DFT results

With DFT (PBEsol), we obtain for SnSi2CGe2 in Imm2 (+2% biaxial strain in the (001) plane) a longest distance from C to its first shell of neighbours of 2.281 Å and a strain normal to the (001) plane of -1.734 %.